Computed values

compound, symmetry, case, functional, remark, result
Ta2AlC, P63/mmc, "Rh migration by the vacancy mechanism, on Al's site, paired with a vacancy of Al", DFT (r2SCAN), not checked against measurements; activation energies built on it missed their lab check, "Em in the (001) plane 0.83 eV; E_saddle,max (solute hops) − E_min (solute–vacancy pair) 0.83 eV"
Ni₂Al₃, P3̄m1, "Li diffusing by the vacancy mechanism, occupying the Ni lattice site, associated with a missing Ni atom", RPBE on r²SCAN geometries, "not checked against measurements; the whole cell distorts, so it may depend on the cell's size; activation energies built on it missed their lab check", "activation energy for migration in three dimensions 2.31 eV; E_saddle,max (solute hops) − E_min (solute–vacancy pair) 1.31 eV"
Mo₂C, Pbcn, "Mg diffusing interstitially, setting with a shortest and b longest", PBEsol on r²SCAN geometries, not checked against measurements, migration energy along [001] 0.88 eV; activation energy for migration in three dimensions 1.98 eV; highest saddle-point energy along the Mg diffusion path relative to bulk Mg 6.58 eV
tetragonal GeO₂, -, "vanadium diffusing interstitially, path: the lowest for long-range travel along one line, charge +3", hybrid DFT (HSE06), not checked against measurements, "activation energy for migration 0.81 eV; pressure derivative of the migration barrier, dE_m/dP 1.4 Å3"
θ-TaN, P-6m2, "Au migration by the vacancy mechanism, path: the lowest for long-range travel within one plane, on Ta's site, paired with a vacancy of Ta", RPBE, not checked against measurements, activation energy for migration 2.94 eV
diffusion of the interstitial O in bulk NiAl, -, -, DFT (r2SCAN), this method missed its lab check, diffusion barrier 0.06 eV
diffusion of the N self-interstitial along the Σ17 (410)[001] symmetric tilt grain boundary in rock-salt TiN, -, -, RPBE, not checked against measurements, migration energy along [001] 1.00 eV
diffusion of the Co self-interstitial along the coincidence interface of Si-terminated CoSi2(111) with bcc Ta(110), -, "5:8 coincidence cell, rotation angle 24.7°, Ta strained by 0.5% and -1.5%", DFT (PBEsol), the same calculation in r2SCAN missed its lab check; an idealized interface, "migration energy along [1̄01] 2.40 eV; migration energy along [12̄1] 2.40 eV; lowest-direction migration energy relative to bulk -0.18 eV; migration barrier in the easiest direction minus the bulk's, plus the segregation energy -0.04 eV"